First-principles data

According to r²SCAN, MgZrRhAl (space group F-43m) has an a of 6.428 Å, a mass per unit volume of 6.137 g/cc and a nearest-neighbor distance averaged over all atoms of 2.783 Å.